Calculated properties

HSE06 on r²SCAN geometries run on amorphous InZnO_x (In/Zn = 2/1), O atom (bonded to 3 In; 3.69 Å from the defect) at interstitial H (charge -1; as a hydroxyl; nearest metals In at 2.6 Å, In at 2.8 Å, In at 2.8 Å, In at 2.8 Å and In at 3.2 Å) (remark: such values missed their lab check; a learned potential made the glass; it may ionize in a larger cell; metals trap two of the electrons, and in HSE06 such forms are almost never as stable as charge +1; includes a lasting rearrangement of the glass) finished: ¹⁷O C_Q = 5.02 MHz
HSE06 on r²SCAN geometries run on amorphous In-Ga oxide (In:Ga = 2:1), O atom (bonded to 4 In at 2.10 to 2.31 Å), defect-free, quenched sample 5 (remark: such values missed their lab check; a learned potential made the glass; the sign means little, as η is near 1) finished: ¹⁷O C_Q = 2.39 MHz
LAK on r²SCAN geometries run on amorphous GaZnO_x (Ga/Zn = 1/2), O atom (bonded to 1 Ga and 3 Zn; to 1 Ga and 2 Zn without the defect; 3.58 Å from the defect) at interstitial H (charge -1; as a hydroxyl; nearest metals Ga at 2.4 Å, Zn at 2.5 Å, Zn at 2.5 Å, Zn at 2.7 Å and Zn at 2.7 Å) (remark: such values missed their lab check; a learned potential made the glass; metals trap two of the electrons, and in HSE06 such forms are almost never as stable as charge +1; includes a lasting rearrangement of the glass) finished: ¹⁷O C_Q = -2.86 MHz
LAK on r²SCAN geometries run on amorphous Ga-Zn oxide (Ga:Zn = 2:1), O atom (bonded to 3 Ga; 2.46 Å from the defect) at interstitial H (charge -1; as a hydroxyl; nearest metals Ga at 2.4 Å, Ga at 2.6 Å, Ga at 2.8 Å, Ga at 2.9 Å and Ga at 3.1 Å) (remark: such values missed their lab check; a learned potential made the glass; metals trap two of the electrons) finished: ¹⁷O C_Q = 3.91 MHz
HSE06 on r²SCAN geometries run on amorphous In-Ga-Zn oxide (In:Ga:Zn = 2:1:3), O atom (bonded to 2 In and 2 Zn; 3.46 Å from the defect) at an O vacancy holding one H (charge -1; as H on metal; the missing O was bonded to 2 In and 2 Zn; nearest metals Zn at 1.7 Å, In at 1.8 Å, Zn at 2.0 Å, In at 2.4 Å and In at 3.5 Å) (remark: such values missed their lab check; a learned potential made the glass; it may ionize in a larger cell; metals trap two of the electrons, and in HSE06 such forms are almost never as stable as charge +1) finished: ¹⁷O C_Q = -0.94 MHz
LAK on r²SCAN geometries run on low-density amorphous InGaZnO4 (5.53 g/cm³), O atom (bonded to 2 In and 1 Ga; to 2 In and 2 Ga without the defect; 3.17 Å from the defect) at interstitial H (charge -1; as H on metal; nearest metals Ga at 1.5 Å, Ga at 2.7 Å, Ga at 2.8 Å, Ga at 3.2 Å and Zn at 3.3 Å) (remark: such values missed their lab check; a learned potential made the glass; usually not the lowest form at this charge; includes a lasting rearrangement of the glass) finished: ¹⁷O C_Q = 4.05 MHz
HSE06 on r²SCAN geometries run on amorphous multicomponent oxide with In, Ga and Zn cations in a mole ratio of 1:4:1, O atom (bonded to 2 Ga and 1 Zn at 1.87 to 1.92 Å), defect-free quenched configuration #6 (remark: such values missed their lab check; a learned potential made the glass) finished: ¹⁷O C_Q = 6.47 MHz
HSE06 on r²SCAN geometries run on amorphous multicomponent oxide with In, Ga and Zn cations in a mole ratio of 2:3:1, O atom (bonded to 1 In and 2 Ga at 1.83 to 2.19 Å), defect-free quenched configuration #8 (remark: such values missed their lab check; a learned potential made the glass) finished: ¹⁷O C_Q = 5.43 MHz
HSE06 on r²SCAN geometries run on amorphous GaZnO_x (Ga/Zn = 1/5), O atom (bonded to 4 Zn; 3.20 Å from the defect) at an O vacancy (charge +2; the missing O was bonded to 1 Ga and 3 Zn; nearest metals Zn at 2.0 Å, Zn at 2.4 Å, Zn at 2.6 Å, Ga at 2.6 Å and Zn at 3.0 Å) (remark: such values missed their lab check; a learned potential made the glass) finished: ¹⁷O C_Q = 2.38 MHz
HSE06 on r²SCAN geometries run on amorphous-phase Ga2O3, O atom (bonded to 2 Ga; to 3 Ga without the defect; 3.11 Å from the defect) at an O vacancy (charge +2; the missing O was bonded to 2 Ga; nearest metals Ga at 2.5 Å, Ga at 2.9 Å, Ga at 3.2 Å, Ga at 3.4 Å and Ga at 3.6 Å) (remark: such values missed their lab check; a learned potential made the glass; includes a lasting rearrangement of the glass) finished: ¹⁷O C_Q = -5.31 MHz
r2SCAN run on amorphous InGaO_x (In/Ga = 1/2), O atom (bonded to 4 In at 2.10 to 2.50 Å), defect-free quenched configuration #6 (remark: such values missed their lab check; a learned potential made the glass) finished: ¹⁷O C_Q = 3.10 MHz, asymmetry parameter of the nuclear quadrupole interaction = 0.64
HSE06 on r²SCAN geometries run on amorphous GaZnO_x (Ga/Zn = 1/1), O atom (bonded to 1 Ga and 2 Zn; to 1 Ga and 3 Zn without the defect; 1.78 Å from the defect) at interstitial H (charge -1; as a hydroxyl; nearest metals Zn at 2.4 Å, Ga at 2.5 Å, Ga at 2.6 Å, Zn at 2.6 Å and Ga at 2.9 Å) (remark: such values missed their lab check; a learned potential made the glass; metals trap two of the electrons) finished: ¹⁷O C_Q = -2.86 MHz
r2SCAN run on amorphous multicomponent oxide with In, Ga and Zn cations in a mole ratio of 2:1:2, O atom (bonded to 2 In and 2 Zn; to 2 In and 1 Zn without the defect; 3.27 Å from the defect) at interstitial H (charge -1; as a hydroxyl; nearest metals Zn at 2.6 Å, Zn at 2.7 Å, In at 2.7 Å, Ga at 3.0 Å and Zn at 3.2 Å) (remark: such values missed their lab check; a learned potential made the glass; it may ionize in a larger cell; metals trap two of the electrons, and in HSE06 such forms are almost never as stable as charge +1; includes a lasting rearrangement of the glass) finished: ¹⁷O C_Q = 2.49 MHz, asymmetry parameter of the nuclear quadrupole interaction = 0.08
HSE06 on r²SCAN geometries run on amorphous InZnO_x (In/Zn = 1/3), O atom (bonded to 2 In and 3 Zn; to 2 In and 2 Zn without the defect; 2.76 Å from the defect) at an O vacancy holding one H (charge -1; as H on metal; the missing O was bonded to 1 In and 3 Zn; nearest metals Zn at 1.3 Å, In at 2.0 Å, Zn at 2.1 Å, Zn at 2.3 Å and Zn at 3.1 Å) (remark: such values missed their lab check; a learned potential made the glass; it may ionize in a larger cell; metals trap two of the electrons, and in HSE06 such forms are almost never as stable as charge +1) finished: ¹⁷O C_Q = -2.02 MHz
LAK on r²SCAN geometries run on amorphous Ga-Zn oxide (Ga:Zn = 5:1), O atom (bonded to 3 Ga; to 2 Ga and 1 Zn without the defect; 3.83 Å from the defect) at an O vacancy holding one H (charge -1; as H on metal; the missing O was bonded to 2 Ga and 1 Zn; nearest metals Ga at 1.4 Å, Ga at 1.8 Å, Zn at 2.8 Å, Ga at 3.2 Å and Ga at 3.3 Å) (remark: such values missed their lab check; a learned potential made the glass; metals trap two of the electrons; the sign means little, as η is near 1) finished: ¹⁷O C_Q = 4.76 MHz
HSE06 on r²SCAN geometries run on amorphous multicomponent oxide with In, Ga and Zn cations in a mole ratio of 1:1:4, O atom (neighbours Ga at 1.91 Å (which has 4 O), Ga at 1.98 Å (4 O), Zn at 2.03 Å (4 O), In at 2.29 Å (5 O); 3.05 Å from the defect) at an O vacancy (charge +2; the missing O was bonded to 2 In and 2 Zn; nearest metals Zn at 2.2 Å, Zn at 2.2 Å, Ga at 2.7 Å, In at 2.8 Å and In at 2.9 Å) (remark: such values missed their lab check; a learned potential made the glass; the sign means little, as η is near 1) finished: ¹⁷O C_Q = -2.32 MHz, asymmetry parameter of the nuclear quadrupole interaction = 0.93
HSE06 on r²SCAN geometries run on amorphous InGaO_x (In/Ga = 1/5), O atom (bonded to 1 In and 2 Ga at 1.81 to 2.13 Å), defect-free quenched configuration #4 (remark: such values missed their lab check; a learned potential made the glass) finished: ¹⁷O C_Q = 4.92 MHz
r2SCAN run on amorphous multicomponent oxide with In, Ga and Zn cations in a mole ratio of 5:1:3, O atom (bonded to 2 In and 2 Zn at 1.99 to 2.27 Å) (the lower in coupling of 2 such), defect-free quenched configuration #5 (remark: such values missed their lab check; a learned potential made the glass) finished: ¹⁷O C_Q = -1.52 MHz, asymmetry parameter of the nuclear quadrupole interaction = 0.64
r2SCAN run on amorphous In-Zn oxide (In:Zn = 5:1), O atom (bonded to 3 In and 1 Zn; 3.21 Å from the defect) at an O vacancy (charge +2; the missing O was bonded to 3 In; nearest metals In at 2.3 Å, In at 2.5 Å, In at 2.8 Å, In at 3.2 Å and In at 3.2 Å) (remark: such values missed their lab check; a learned potential made the glass) finished: ¹⁷O C_Q = -3.08 MHz, asymmetry parameter of the nuclear quadrupole interaction = 0.27
r2SCAN run on amorphous multicomponent oxide with In, Ga and Zn cations in a mole ratio of 1:3:2, O atom (bonded to 2 In and 2 Ga; 3.18 Å from the defect) at an O vacancy holding one H (charge +1; as H on metal; the missing O was bonded to 2 Ga and 1 Zn; nearest metals Ga at 1.8 Å, Ga at 1.9 Å, Zn at 2.2 Å, Ga at 2.9 Å and Zn at 3.4 Å) (remark: such values missed their lab check; a learned potential made the glass) finished: ¹⁷O C_Q = -3.43 MHz, asymmetry parameter of the nuclear quadrupole interaction = 0.70
HSE06 on r²SCAN geometries run on amorphous multicomponent oxide with In, Ga and Zn cations in a mole ratio of 1:2:1, O atom (bonded to 3 Ga; 2.81 Å from the defect) at an O vacancy holding one H (charge +1; as H on metal; the missing O was bonded to 1 In and 2 Ga; nearest metals Ga at 1.8 Å, Ga at 2.2 Å, In at 3.3 Å, In at 3.4 Å and Ga at 3.5 Å) (remark: such values missed their lab check; a learned potential made the glass) finished: ¹⁷O C_Q = 5.72 MHz
r2SCAN run on amorphous In-Ga-Zn oxide (In:Ga:Zn = 5:1:6), O atom (bonded to 1 In and 3 Zn; 3.65 Å from the defect) at an O vacancy holding one H (charge +1; as H on metal; the missing O was bonded to 2 In and 1 Ga; nearest metals Ga at 1.8 Å, In at 2.5 Å, In at 2.5 Å, Zn at 3.2 Å and In at 3.6 Å) (remark: such values missed their lab check; a learned potential made the glass) finished: ¹⁷O C_Q = 3.06 MHz, asymmetry parameter of the nuclear quadrupole interaction = 0.83
HSE06 on r²SCAN geometries run on amorphous multicomponent oxide with In, Ga and Zn cations in a mole ratio of 3:1:1, O atom (bonded to 3 In and 1 Ga; 3.98 Å from the defect) at interstitial H (charge +1; as a hydroxyl; nearest metals Zn at 2.4 Å, Zn at 2.4 Å, In at 2.7 Å, In at 2.9 Å and Ga at 3.0 Å) (remark: such values missed their lab check; a learned potential made the glass) finished: ¹⁷O C_Q = -1.80 MHz
r2SCAN run on amorphous multicomponent oxide with In, Ga and Zn cations in a mole ratio of 1:3:6, O atom (of a hydroxyl; neighbours Zn at 1.94 Å (which has 4 O), Zn at 1.99 Å (5 O), Zn at 2.07 Å (5 O); H at 0.991 Å; 0.99 Å from the defect) at interstitial H (charge +1; as a hydroxyl; nearest metals Zn at 2.3 Å, Zn at 2.4 Å, Zn at 2.5 Å, Ga at 2.8 Å and Zn at 2.8 Å) (remark: such values missed their lab check; a learned potential made the glass) finished: ¹⁷O C_Q = -4.63 MHz, asymmetry parameter of the nuclear quadrupole interaction = 0.32